DFT results

Within LAK, orthorhombic Cu4GeSe8SnZn2 [Amm2] (remark: doubtful: it includes the strain energy of another functional's geometry) is found to have an energy of mixing from Cu2ZnSnSe4 and Cu2ZnGeSe4 in the I-42m structure of 3.577 meV/atom.
Within LDA, the (110) surface of TiRuFeGe [F-43m] (6.2 Å film) is found to have a largest spin moment on one atom of 1.290 μB.